DFT results

* Ba2CaMg9 [R-3m]: r2SCAN meta-GGA reflectance (450 nm) 66 %, reflectance (550 nm) 66 %, reflectance (633 nm) 67 %, reflectance (650 nm) 67 %
* V7Ir [I4/mmm]: r2SCAN meta-GGA reflectance (450 nm) 53 %, reflectance (550 nm) 60 %, reflectance (633 nm) 62 %, reflectance (650 nm) 62 %